First-principles data

| compound | space group | system | theory | remark | result |
|---|---|---|---|---|---|
| B₄V₃ | No. 71 | - | DFT (LDA) | - | density of states within about 0.2 eV of the Fermi level 0.414 states/eV per atom |
| NTi | - | +1.5% isotropic strain within the (110) plane | DFT-PBEsol | - | density of states within about 0.2 eV of the Fermi level 0.433 states/eV per atom; mean Fermi velocity 6.893 10⁵ m/s |
| CHf₂N | No. 123 | -2.4% isotropic strain within the (001) plane | DFT-PBEsol | - | density of states within about 0.2 eV of the Fermi level 0.214 states/eV per atom; mean Fermi velocity 9.146 10⁵ m/s; energy relative to the unstrained cell 31.19 meV/atom; mean in-plane stress, positive in tension -18.73 GPa |
| Se₃Sr₂Te₃Zr₂ | No. 38 | - | vdW-DF-cx | - | density of states within about 0.2 eV of the Fermi level 0.195 states/eV per atom |
| CNTiZr | No. 123 | +3% [100] uniaxial strain | DFT-PBEsol | - | density of states within about 0.2 eV of the Fermi level 0.327 states/eV per atom; mean Fermi velocity 6.169 10⁵ m/s; energy relative to the unstrained cell 12.03 meV/atom; uniaxial stress, positive in tension 11.58 GPa |
| In4AlN4As | Imm2 | - | DFT-PBE | - | density of states within about 0.2 eV of the Fermi level 0.149 states/eV per atom |
| ReS₂Se₂Ti | No. 156 | keeping the SnReS₂Se₂ lattice | DFT-PBEsol | - | density of states within about 0.2 eV of the Fermi level 0.688 states/eV per atom; spin polarisation near the Fermi level 19.06 %; largest spin moment on one atom 0.178 μB |
| Ag₂Te | No. 216 | at 1 GPa | revPBE | doubtful: the average over energy may be far from the value at the Fermi level itself, and can even change the other way | density of states within about 0.2 eV of the Fermi level 0.100 states/eV per atom |